Computed values

Mn3Ge (P63/mmc), (10-11) face, 6.0 Å thick film by r2SCAN meta-GGA → magnetic moment per atom 2.99 μ_B/atom
Ba2LaRhO6 (Fm-3m), (110) face, 12.0 Å thick film by r²SCAN+D3(BJ) → magnetic moment per atom 0.20 μ_B/atom
NiPd2Fe (P4/mmm) by DFT (PBEsol) → magnetic moment per atom 1.14 μ_B/atom
ZrVTe4 (P2/m), 2D sheet, 2L by rVV10 → magnetic moment per atom 0.23 μ_B/atom
Sc2VFeO6 (P21/c) by HSE06 hybrid DFT → magnetic moment per atom 0.70 μ_B/atom
Mn3CdGe2 (P6/mmm) by PBEsol+SOC → magnetic moment per atom 1.28 μ_B/atom
ScVSb, (001) film, about 13 Å thick (on the ordered crystal's own axes), with Hf for the outermost Sc by DFT (PBEsol) → magnetic moment per atom 0.05 μ_B/atom
Sc6SiSe5, (010)-oriented slab, t_film ≈ 12 Å, surface ∥ parent {110}_cubic, outermost Sc → Fe by r2SCAN meta-GGA → magnetic moment per atom 0.51 μ_B/atom
Tl2ReCl6 (Fm-3m), (111) face, 16.9 Å thick film by DFT (PBEsol) (remark: not the ground state) → magnetic moment per atom 0.33 μ_B/atom
Mn5Te4 (I4/m) by OFR2 → magnetic moment per atom 1.00 μ_B/atom
TiAgAuGa (P4/nmm) by DFT-LDA → magnetic moment per atom 0.03 μ_B/atom
CuAl2-type Fe2B by optB86b-vdW → magnetic moment per atom 1.11 μ_B/atom [expt.: saturation moment per atom = 1.28 μB (Al2Cu type, bulk magnetic measurements)]
WIr3, (100)-oriented slab, ~9 Å slab cut parallel to {0001} of the hexagonal parent structure, with Co occupying the outermost Ir sites by r2SCAN meta-GGA → magnetic moment per atom 0.49 μ_B/atom
L21 Rh2NiSn, (110) face, 4.3 Å thick film by r2SCAN meta-GGA → magnetic moment per atom 0.56 μ_B/atom
BaMnCoP2, (100) film, about 8 Å thick, with Cu for the outermost Mn by r2SCAN meta-GGA (remark: doubtful) → magnetic moment per atom 0.11 μ_B/atom
Pt4Ni5 (C2/m), (110) face, 13.3 Å thick film by HSE06 hybrid DFT → magnetic moment per atom 0.78 μ_B/atom
Hf2TaTiO8 (C222) by r2SCAN meta-GGA → magnetic moment per atom 0.08 μ_B/atom
ZrFeOs2B2 (Cmmm) by r2SCAN meta-GGA → magnetic moment per atom 0.41 μ_B/atom
Ba2CuSi2O7 (P-421m) by AM05+U → magnetic moment per atom 0.08 μ_B/atom
CeIrGe3 (I4mm), (100) face, 8.7 Å thick film by r2SCAN meta-GGA → magnetic moment per atom 0.13 μ_B/atom
Pt2Ni3 (I4/mmm), (101) face, 10.6 Å thick film by r2SCAN meta-GGA → magnetic moment per atom 0.63 μ_B/atom
MnIr3 (Pm-3m), (111) face, 6.5 Å thick film by vdW-DF-cx → magnetic moment per atom 0.69 μ_B/atom
AgCo4MnTe8 (F-43m) by DFT (PBEsol) → magnetic moment per atom 0.28 μ_B/atom
Pd2NiAu (P4/mmm), (110) face, 3.9 Å thick film by GAM → magnetic moment per atom 0.34 μ_B/atom